First-principles data

Calculations on the reaction O-H* + MoCp2H2 → O-MoH(C5H5)2* + H2 (MoCp2H2 = bis(cyclopentadienyl)dihydridomolybdenum) on amorphous MoO₃ with 4.1 OH/nm² (model of the native oxide on Mo) (surface cell area 1.46 nm²) with r2SCAN+rVV10 (remark: one patch of a glass that a learned potential made) yield a Mo–O bond length of the newly formed bond in the product of 1.93 angstrom.